DFT results

r2SCAN predicts that a freestanding sheet of PtSSe has an a-axis length of 3.616 Å, a b lattice parameter of 12.53 Å and an out-of-plane distance between the outermost atoms of 2.873 Å.
r2SCAN predicts that Ga2Pt2YSr [C2/m] has an a-axis length of 7.629 Å, a b lattice parameter of 4.405 Å and a length of lattice vector c of 7.855 Å.
r2SCAN predicts that Cd substituting for Ca (11-fold site) in Ca3SiO [Imma] (1 in 18) has an a-axis length of 6.596 Å, a b lattice parameter of 9.419 Å, a length of lattice vector c of 6.660 Å, a mean distance between the dopant and its 2 nearest neighbours of 2.538 Å and a volume change per atom of -0.276 %.
r2SCAN predicts that WCr2MnO8 [Cmmm] (remark: not the ground state) has an a-axis length of 6.352 Å, a b lattice parameter of 6.458 Å, a length of lattice vector c of 5.904 Å, a D_calc of 6.455 g/cc, a mean distance to the closest neighbouring atom of 1.913 Å and a min. internuclear distance of 1.906 Å.
r2SCAN predicts that substitutional Mn on the Si site (site 1 of 3) in ordered Si0.5Ge0.5 [P6_3mc] (substitution level 1/18) has an a-axis length of 3.905 Å, a length of lattice vector c of 19.49 Å, a mean distance between the dopant and its 4 nearest neighbours of 2.443 Å and a volume change per atom of 0.721 %.
r2SCAN predicts that substitutional Nb on the Al site (site 2 of 2) in Al2CaO4 [P2_1/m] (substitution level 1/8) has an a-axis length of 5.679 Å, a b lattice parameter of 3.823 Å, a length of lattice vector c of 7.118 Å, a mean distance between the dopant and its 6 nearest neighbours of 2.076 Å and a volume change per atom of 4.866 %.
PBEsol gives substitutional Se on the O site (site 7 of 7) in CoEu2S2Te2O14 [P-1] (substitution level 1/28) an a-axis length of 5.378 Å, a b lattice parameter of 7.849 Å, a length of lattice vector c of 8.147 Å, an average distance from the impurity site to its closest neighbour of 2.124 Å and a volume change per atom of 3.767 %.
r2SCAN gives Mg3Y3Rh2Zn [P31m] an a-axis length of 7.376 Å and a length of lattice vector c of 4.032 Å.
r2SCAN predicts that substitutional C on the N site in MgCa3N [Pm-3m] (substitution level 1/7) has an a-axis length of 5.023 Å, a mean distance between the dopant and its 6 nearest neighbours of 2.584 Å and a volume change per atom of 1.383 %.
r2SCAN predicts that In3Pd4CaSr2 [C222] has an a-axis length of 6.672 Å, a b lattice parameter of 6.715 Å and a length of lattice vector c of 10.93 Å.
r2SCAN gives substitutional Sn on the Cr site in AlB2-type CrB2 (5.56% Sn doping) an a-axis length of 2.989 Å, a length of lattice vector c of 3.124 Å, a mean distance between the dopant and its 12 nearest neighbours of 2.412 Å and a volume change per atom of 2.817 %.
PBEsol gives Co2CrGe [Cmmm] an a-axis length of 5.553 Å, a b lattice parameter of 5.556 Å, a length of lattice vector c of 2.969 Å, a D_calc of 8.790 g/cc, a mean distance to the closest neighbouring atom of 2.462 Å and an average distance between Cr and its 14 nearest neighbours of 2.625 Å.
r2SCAN gives AlFeCo2 [Fm-3m] an a-axis length of 5.657 Å. Experimentally, AlFeCo2 (Fm-3m) has a = 5.73 Å (Heusler).
HSE06 gives Rh substituting for Cu (site 1 of 2) in kesterite Cu2ZnGeS4 [I-4] (1 in 10) an a-axis length of 5.348 Å, a length of lattice vector c of 10.66 Å, a mean distance between the dopant and its 4 nearest neighbours of 2.388 Å and a volume change per atom of 0.716 %.
HSE06 gives ordered Cd0.4Hg0.2Zn0.4S [Cm] an a-axis length of 13.34 Å, a b lattice parameter of 4.017 Å, a length of lattice vector c of 9.905 Å, a D_calc of 5.130 g/cc, a mean distance to the closest neighbouring atom of 2.430 Å and a β (conventional cell) of 119.1 degrees.
r2SCAN predicts that CuPd4Sr2Ge3 [P-4m2] has an a-axis length of 4.383 Å and a length of lattice vector c of 10.10 Å.